DFT results

Y9Al3S2O (space group P-3m1) | DFT (LDA) (remark: doubtful: it includes the strain energy of another functional's geometry) | ΔE_mix vs. Pm-3m Y3AlO and Pm-3m Y3AlS: 6.005 meV per atom